Calculated properties

| compound | space group | method | result |
|---|---|---|---|
| NaPO3NH3 | P63 | DFT-r2SCAN | zz component of the Na electric-field-gradient tensor in its principal axis system 0.024 ×10²¹ V/m²; asymmetry parameter η of the Na EFG tensor 0.00; modulus of the sodium nuclear quadrupole coupling e²Qq/h 0.060 MHz; frequency of the uppermost Na NQR line 0.030 MHz; zz component of the P electric-field-gradient tensor in its principal axis system 6.87 ×10²¹ V/m²; asymmetry parameter η of the P EFG tensor 0.00 |
| triclinic C9H11NO6S | #2 | r2SCAN+rVV10 | volume 9.0 Å³ per atom |
| hexagonal Y3FeAlS7 | #173 | DFT-r2SCAN | per-atom electron population of the occupied Y(4d) states 1.7; per-atom electron population of the occupied Fe(3d) states 6.4; Fe 3d-band center vs. VBM (occupied states) -3.24 eV; per-atom electron population of the occupied Al(3p) states 1.6; per-atom electron population of the occupied S(3p) states 4.8; S 3p-band center vs. VBM (occupied states) -3.33 eV |
| tetragonal Ra2Fe2OSe2F2 | #139 | DFT-r2SCAN | electron DOS effective mass 14 mₑ; conduction-band effective DOS at room temperature 1.3e+21 cm^-3; energy separation to the next conduction band of the same spin 0.51 eV; mh* 7.1 mₑ; density-of-states mass md* for holes 7.8 mₑ; valence band effective density of states Nv at room temperature 5.4e+20 cm^-3 |